Simulation summary

LDA gives ScInAl2O6 (space group R3) a mean electron mass of 0.43 m_e.